First-principles data

Task: estimate the ωB97M-V//r2SCAN+rVV10 result for the reaction O-H* + Si(nPr)(OMe)3 → O-Si(nPr)(OMe)2* + MeOH (Si(nPr)(OMe)3 = trimethoxy(propyl)silane) on methylated amorphous SiO2 with 2.8 Si-CH3/nm² and 1.4 OH/nm² (model of SiOCH) (1.45 nm² supercell) (remark: not checked against measurements; one patch of a glass that a learned potential made; the slab may have a lower form).
Answer: ΔEr for forming the adsorbed products from the non-interacting reactants -1.10 eV, reaction energy between isolated reactants and isolated products -0.77 eV and by-product desorption energy 0.34 eV

Q: What does rev-vdW-DF2 give for the reaction NH3* + O* → NH2* + OH* on Ir(111) precovered with 7.8 O per nm² (1.03 nm² cell) (remark: not checked against measurements)?
A: The reaction energy relative to isolated adsorbed species, without coadsorbate interactions is 0.75 eV.

Task: estimate the r2SCAN+rVV10//rev-vdW-DF2 result for the reaction Al(CH3)3* + RhCl(CO)2* → Al(CH3)3Cl* + Rh(CO)2* on Al/Rh-terminated RhAl(110) (remark: this method puts whole depositions too far uphill; a pose with a barely broken bond is lower).
Answer: reaction energy relative to isolated adsorbed species, without coadsorbate interactions -0.28 eV

Task: estimate the r2SCAN+rVV10//rev-vdW-DF2 result for the decomposition of surface-bound RhCl(PF3)2 to surface-bound Rh(PF3)2 and chlorine adatom on Rh(211) (remark: this method puts whole depositions too far uphill; a bond is so stretched that an adsorbate may be little more than its pieces; the slab's lower magnetic state isn't used).
Answer: reaction energy relative to isolated adsorbed species, without coadsorbate interactions -0.58 eV

Q: What does RPBE//rev-vdW-DF2 give for SiClOC(CH3)(CHC(CH3)(O))* → acac* + SiCl* on the Si-terminated CoSi2(111) surface (acac: acetylacetonate) (remark: not checked against measurements)?
A: The reaction energy relative to isolated adsorbed species, without coadsorbate interactions is -0.20 eV.

Task: estimate the r2SCAN+rVV10 result for the reaction C5H7N2* + H2 → IMe + H* at a full inhibitor layer of 1,3-dimethylimidazol-2-ylidene (bound by IMe → C5H7N2* + ½ H2; 2.6 per nm²) on pristine Mo(110) (1.54 nm² supercell) (remark: this method missed its lab check on layers' densities and losses).
Answer: ΔEr for forming the adsorbed products from the non-interacting reactants -0.88 eV, reaction energy between isolated reactants and isolated products 2.07 eV, net reaction energy with reactants and products at infinite separation and the surface annealed 1.84 eV and by-product desorption energy 2.96 eV

Task: estimate the optB88-vdW//rev-vdW-DF2 result for the reaction Ru(EtCp)* + O* → Ru* + cyclo[C(CH2CH3)CHCH(O)CHCH]* on Ru(10-11) (remark: this method puts whole depositions too far uphill).
Answer: reaction energy relative to isolated adsorbed species, without coadsorbate interactions 1.17 eV

Q: What does rev-vdW-DF2//r2SCAN+rVV10 give for the reaction MoF6 → MoF5* + F* at a full inhibitor layer of aniline (bound by aniline → C6H6N* + ½ H2; 4.5 per nm²) on clean (100) surface of TiN (1.78 nm² supercell) (remark: not checked against measurements)?
A: The ΔEr for forming the adsorbed products from the non-interacting reactants is -1.26 eV.

Task: estimate the rev-vdW-DF2//r2SCAN+rVV10 result for the etch step HCl(g) → Cl (on 1 Ge) + H (on 1 O) (HCl splitting its H-Cl bond, starting over Ge and O) on adsorbate-free rutile GeO2(110) (1.07 nm² surface cell) (remark: not checked against measurements; sensitive to the slab's thickness).
Answer: energy change on forming the product from the separated reactants -1.62 eV

Q: What does r2SCAN+rVV10//rev-vdW-DF2 give for decomposition of adsorbed Ir(CH2CHCH2)(CH2CHCH) to adsorbed Ir(CH2CHCH2) and adsorbed CH2CHCH on Al/Ir-terminated IrAl(110) (remark: this method puts whole depositions too far uphill)?
A: The reaction energy relative to isolated adsorbed species, without coadsorbate interactions is 0.96 eV.

Q: What does rev-vdW-DF2//r2SCAN+rVV10 give for the reaction N-H* + MoO2(acac)2 → N-MoO2(acac)* + Hacac (MoO2(acac)2 = bis(acetylacetonato)dioxomolybdenum) at a full inhibitor layer of acetic acid (bound by AcOH + NH2* → C2H3O2* + NH3; 4.3 per nm²) on amorphous Si3N4 with 4.3 NH2 and 4.3 NH per nm² (1.16 nm² cell) (remark: not checked against measurements; its edge-sharing tetrahedra may be unusually reactive; one patch of a glass that a learned potential made; the slab has a lower form)?
A: The ΔEr for forming the adsorbed products from the non-interacting reactants is 0.26 eV and the reaction energy between isolated reactants and isolated products is 0.10 eV.

Q: What does rev-vdW-DF2 give for the decomposition of surface-bound CH3CH2CH3 to surface-bound CH3CH2CH2 and hydrogen adatom on Co(0001) (remark: not checked against measurements)?
A: The reaction energy relative to isolated adsorbed species, without coadsorbate interactions is -0.05 eV.

Task: estimate the RPBE//rev-vdW-DF2 result for the reaction CH3C(C)O* → CH3CO* + C* on Ni(111) (remark: not checked against measurements).
Answer: reaction energy relative to isolated adsorbed species, without coadsorbate interactions 0.75 eV

Q: What does optB88-vdW//rev-vdW-DF2 give for the decomposition of surface-bound SiH3OH to surface-bound SiH2OH and hydrogen adatom on W(110) (remark: not checked against measurements)?
A: The reaction energy relative to isolated adsorbed species, without coadsorbate interactions is -0.34 eV.

Task: estimate the RPBE//rev-vdW-DF2 result for the reaction Mo((CH3)3CN)(NH2)* → Mo((CH3)3CN)(NH)* + H* on Mo/N-terminated β-Mo2N(001) (remark: this method puts whole depositions too far uphill; the program warned about an electronic state).
Answer: reaction energy relative to isolated adsorbed species, without coadsorbate interactions 0.03 eV

Task: estimate the r2SCAN+rVV10//rev-vdW-DF2 result for the reaction C2* → 2 C* on Al-terminated Al3Ta(110) (remark: not checked against measurements).
Answer: reaction energy relative to isolated adsorbed species, without coadsorbate interactions 1.24 eV

Task: estimate the ωB97M-V//r2SCAN+rVV10 result for the reaction H* + H* → H2(g) (recombinative desorption; both atoms leave one Si atom) with both atoms from the first of two neighbouring top atoms that aren't dimerised (SiH-H and SiH-H) on H-terminated Si(001)-(2×1) under −3.0% in-plane strain (2.22 nm² surface cell) (remark: not checked against measurements).
Answer: E_rxn to fully separated products 1.79 eV, reaction energy to the adsorbed products, before desorption 1.73 eV and product desorption energy 0.06 eV

Task: estimate the rev-vdW-DF2//r2SCAN+rVV10 result for the reaction O-H* + MoCp2H2 → O-MoH(C5H5)2* + H2 (MoCp2H2 = bis(cyclopentadienyl)dihydridomolybdenum) on non-crystalline TiO2 with 4.1 surface OH groups per square nanometer (1.46 nm² supercell) (remark: not checked against measurements; one patch of a glass that a learned potential made).
Answer: ΔEr for forming the adsorbed products from the non-interacting reactants -0.43 eV, reaction energy between isolated reactants and isolated products -0.37 eV and by-product desorption energy 0.06 eV

Task: estimate the rev-vdW-DF2 result for the reaction SiH2Cl2* → SiHCl2* + H* on Si-terminated C54-TiSi2(111) precovered with 8.8 Si per nm² (1.36 nm² cell) (remark: not checked against measurements).
Answer: reaction energy relative to isolated adsorbed species, without coadsorbate interactions -0.55 eV

Task: estimate the HSE06-D3(BJ)//r2SCAN+rVV10 result for the reaction O-H* + O-SiH(NMe2)2* → (O)2SiH(NMe2)* + HNMe2 (later ligand exchange; following O-H* + SiH(NMe2)3 → O-SiH(NMe2)2* + HNMe2; the grafted Si is bonded to one O of the surface) on non-crystalline InGaZnO4 with 6.9 surface OH per nm² (1.16 nm² surface cell) (remark: not checked against measurements; one patch of a glass that a learned potential made).
Answer: reaction energy to infinitely separated products (best site among those sampled) 0.19 eV

Task: estimate the r2SCAN+rVV10 result for the ligand transfer F* + Zn(C2H5)2 → C2H5* + ZnF(C2H5), which hands C2H5 to a top Zn atom (originally bonded to 4 F and 1 O) on fluorinated wurtzite ZnO(10-10), with 11.9 F per nm² (1.34 nm² cell) (remark: not checked against measurements; other bonds change too; the surface is metastable, as it has a lower form).
Answer: ΔE (separated reactants → separated products) 0.31 eV, energy of reaction from the isolated reactants to the adsorbed products, without desorption -0.64 eV and E_des of the gaseous product 0.95 eV

Task: estimate the optB88-vdW//rev-vdW-DF2 result for CH2CH* → CH2* + CH* on Cu(111) (remark: not checked against measurements).
Answer: reaction energy relative to isolated adsorbed species, without coadsorbate interactions 1.50 eV

Q: What does r2SCAN+rVV10 give for the reaction Si-N + HF → Si-F + H-N of one molecule with one Si-N bond in Si4O5N2 with an amorphous structure (site-averaged over 3 representative bonds) (remark: this method missed its lab check on reaction energies; a learned potential made the glass; at some sites the attacked bond doesn't fully break)?
A: The ΔrE relative to the infinitely separated molecule and glass, negative if exoergic is 0.09 eV.

Task: estimate the rev-vdW-DF2//r2SCAN+rVV10 result for the etch step ClF3(g) → ClF (on 1 Al) + F (on 1 Al) + F (on 2 Al) (ClF3 breaking its Cl-F bond) on adsorbate-free NiAl(110) (0.92 nm² surface cell) (remark: not checked against measurements).
Answer: energy of the product relative to the separated reactants -6.06 eV

Task: estimate the r2SCAN+rVV10 result for the etch step (*Ge)2(*SiH)GeH + O(g) → (*Ge)2(*SiH)Ge• + OH(g) (O• taking H) on H-terminated Si0.5Ge0.5(100)-(2×1) with one H per dimer atom (1.22 nm² surface cell) (remark: not checked against measurements; one random arrangement of the alloy; other bonds change too).
Answer: ΔE_rxn with reactants and products at infinite separation -1.51 eV

Q: What does rev-vdW-DF2 give for the conversion of cyclo[C(CH2CH3)(SiCl3)CHCHCHCH](ads) to EtCp(ads) and SiCl3(ads) on δ-Ni2Si(100) terminated by nickel (cell setting b < a < c) (remark: not checked against measurements)?
A: The reaction energy relative to isolated adsorbed species, without coadsorbate interactions is -1.20 eV.

Q: What does RPBE//rev-vdW-DF2 give for the reaction Al(CH3)(Cp)* → Al(CH3)* + (Cp)* on Al-terminated γ-TiAl(110) (remark: this method puts whole depositions too far uphill)?
A: The reaction energy relative to isolated adsorbed species, without coadsorbate interactions is -0.36 eV.

Task: estimate the optB88-vdW//rev-vdW-DF2 result for the reaction CH3OH* → CH3O* + H* on Pt(111) (remark: not checked against measurements).
Answer: reaction energy relative to isolated adsorbed species, without coadsorbate interactions 0.59 eV

Q: What does RPBE//rev-vdW-DF2 give for scission of CH3CC* into CH2CC* and H* on the (011) face of IrSi terminated by Si (axes b < a < c) (remark: not checked against measurements)?
A: The reaction energy relative to isolated adsorbed species, without coadsorbate interactions is 0.52 eV.

Task: estimate the optB88-vdW//rev-vdW-DF2 result for the reaction Al(N(CH3)2)3* + CuI* → Al(N(CH3)2)3I* + Cu* on Al-terminated θ-CuAl2(001) (remark: this method puts whole depositions too far uphill; the surface itself rearranges).
Answer: reaction energy relative to isolated adsorbed species, without coadsorbate interactions 0.05 eV

Task: estimate the r2SCAN+rVV10//rev-vdW-DF2 result for scission of SiHF3* into SiF3* and H* on the (011) face of PtSi terminated by Si (axes b < a < c) (remark: not checked against measurements).
Answer: reaction energy relative to isolated adsorbed species, without coadsorbate interactions -1.47 eV